{"formula": "Ga3U", "sg": "Pm-3m", "xc": "rMS-RPBEl", "mean density of states in a window of roughly ±0.4 eV centred on E_F [states/eV per atom]": 1.075, "maximum local spin moment [Bohr magnetons]": 2.138, "experiment": "ordered moment 0.9 μB (for U, magnetically ordered state)"}
{"formula": "tetragonal TcCsO4", "case": "(001)-oriented surface, 10.4 Å slab", "xc": "HSE06 hybrid DFT", "ionization potential (IP) [eV]": 8.51}
{"formula": "Zn2MgTe3", "sg": "Cmc21", "xc": "DFT (PBEsol)", "remark": "doubtful: it relaxed to a cell whose proportions differ from the given one's by over 8%", "calculated width of the largest electronic gap close to E_F [eV]": 1.468, "calculated occupied-unoccupied gap [eV]": 1.468}
{"formula": "Lu2S3O", "sg": "Cm", "xc": "MACE-MPA-0+D3(BJ) (machine-learned potential)", "K_0 [GPa]": 70}
{"formula": "Nb4O5", "sg": "P42/nmc", "case": "Ru_Nb center, 1 out of 16", "xc": "r2SCAN meta-GGA", "ΔE_sub [eV]": 3.42}
{"formula": "Sc6GeS5", "sg": "C2/m", "xc": "MS0", "calculated VBM–CBM gap [eV]": 0.00}
{"formula": "Ca2Pd3", "sg": "P4/mbm", "case": "(100) surface, 3.5 Å film", "xc": "r²SCAN+rVV10+SOC", "remark": "doubtful", "electron work function [eV]": 3.12}
{"formula": "wolframite WNiO4", "case": "Ga_W center, 1 out of 4", "xc": "DFT (PBEsol)", "remark": "not the ground state", "total magnetic moment per cell [Bohr magnetons]": 5, "maximum local spin moment [Bohr magnetons]": 1.331}
{"formula": "In6GaPAs6", "sg": "Cm", "case": "Sn substituting for As (site 2 of 6), 1 in 18", "xc": "r²SCAN+D3(BJ)", "remark": "doubtful: the moment doesn't fit the electron count, so bands are partly filled on this k-mesh", "total magnetic moment per cell [Bohr magnetons]": 0.556, "maximum local spin moment [Bohr magnetons]": 0.080}
{"formula": "Pt4Se7Te", "sg": "P3m1", "case": "As_Se center (site 1 of 7), 1 out of 21", "xc": "HSE06+D3(BJ)", "mean density of states in a window of roughly ±0.4 eV centred on E_F [states/eV per atom]": 0.136}
{"formula": "Ga2Ag2S3Te", "sg": "C2", "case": "P_S center (site 1 of 2), 1 out of 12", "xc": "r2SCAN meta-GGA", "ΔE_sub [eV]": 1.65}
{"formula": "Al3TaLaSr3O12", "sg": "Amm2", "case": "Ga_Al center (site 2 of 2), 1 out of 6", "xc": "r2SCAN meta-GGA", "ΔE_sub [eV]": 3.25}